{"formula": "MoReO6", "sg": "Fm-3m, no. 225", "case": "(311) surface", "xc": "r²SCAN+U", "specific surface energy [J/m^2]": 0.69}